According to r2SCAN+rVV10, Sb$_4$O$_5$I$_2$ in No. 14 has a bulk modulus of 35 GPa.
At the r2SCAN level, CrMn$_2$SbO$_6$ in No. 14 shows a bulk modulus of 194 GPa.
At the r2SCAN+U level, Cu$_3$SiO$_5$ in No. 12 shows a bulk modulus of 123 GPa.
At the r2SCAN level, AlFeHf in No. 63 shows a bulk modulus of 130 GPa.